| Formula | System | Functional | Remark | C_Q(¹⁷O) [MHz] |
|---|---|---|---|---|
| amorphous InGaZnO4 (cooled at 3 K/ps) | O atom (bonded to 3 In and 1 Zn; 3.26 Å from the defect) at interstitial H (charge -1; as a hydroxyl; nearest metals Ga at 2.4 Å, Zn at 2.6 Å, Ga at 2.6 Å, In at 2.7 Å and In at 2.9 Å) | LAK on r2SCAN geometries | such values missed their lab check; a learned potential made the glass; metals trap two of the electrons, and in HSE06 such forms are almost never as stable as charge +1; includes a lasting rearrangement of the glass | -1.71 |